Simulation summary

1. monoclinic PbCdBr2I2 (space group C2/m), two-dimensional (2D) nanosheet, number of layers: 4: PBEsol+D3(BJ) ionization energy 6.25 eV
2. monoclinic HfTi4MoN6 (space group C2/m), neutral Hf antisite on the Ti site (site 2 of 2), supercell size: 36 atoms, reference: pure elements: HSE06 (remark: doubtful: it includes the strain energy of another functional's geometry) defect formation energy 0.06 eV
3. (10-10) trigonal LaScNi2Sn2 surface (space group P-3m1), 3.8 Å thick film: HSE06 density of states within about 0.2 eV of the Fermi energy 1.129 states/eV per atom
4. hexagonal In3CuAl3Ge2 (space group P-62m): HSE12s density of states within about 0.4 eV of the Fermi energy 0.344 states/eV per atom
5. (1 0 0) tetragonal LaInOSe2 surface (space group P4/nmm), 8.2 Å thick film: N12 CBM depth below vacuum 2.97 eV
6. (11-20) hexagonal Zr3O surface (space group P6322), 14.0 Å thick film: BEEF-vdW work function φ 3.47 eV
7. rhombohedral La2PbSnO6 (space group R3), neutral missing Sn atom, supercell size: 40 atoms, reference: pure elements: HSE06 (remark: doubtful: it includes the strain energy of another functional's geometry) defect formation energy 5.53 eV
8. tetragonal Ti2SiAsTe2 (space group P-4m2), two-dimensional (2D) nanosheet, 1L: r2SCAN+D3(BJ) mean nearest-neighbour (NN) spacing 2.682 angstrom, out-of-plane distance between the outermost atoms 6.587 angstrom, a 3.580 angstrom